DFT results

With PBEsol+DMFT, we obtain for face-centered cubic Rh (uniaxially strained by +2% along [110]) a long-time d-shell moment in the paramagnet (maximum over sites) of 0.144 μB, a largest instantaneous d-shell magnetic moment of 1.327 μB and a m*/m_band of 1.232.
With PBEsol+DMFT, we obtain for MnS2 (P-3m1, no. 164) ((0001) biaxial strain, ε = +1.2%) a long-time d-shell moment in the paramagnet (maximum over sites) of 2.865 μB and a largest instantaneous d-shell magnetic moment of 3.149 μB.
With PBEsol+DMFT, we obtain for Fe4Ni5 (I4/m) (at 10 GPa) a long-time d-shell moment in the paramagnet (maximum over sites) of 1.742 μB and a largest instantaneous d-shell magnetic moment of 2.324 μB.
With PBEsol+DMFT, we obtain for Sr2CrO3H (Immm, no. 71) (remark: not the ground state) a long-time d-shell moment in the paramagnet (maximum over sites) of 2.991 μB and a largest instantaneous d-shell magnetic moment of 3.160 μB.